Computed values

| Crystal | System | Method | Remark | Binding energy (positive if bound) relative to interstitial H 5.6 Å into the amorphous GeO2 (Fermi level at the VBM of Ge) [eV] | Binding energy (positive if bound) relative to interstitial H 5.6 Å into the amorphous GeO2 (Fermi level at mid-gap of Ge) [eV] |
|---|---|---|---|---|---|
| O dangling bond (backed by one Ge) with added H near the interface of GeO2 on Ge(110) | 1.6 Å into the a-GeO₂ from interface 1 | HSE | one site in one model; the defect moves or rebonds away from this site; its rebonding leaves an atom further out short of a bond; a lower structure may be missing; not checked against measurements | 1.51 | 1.84 |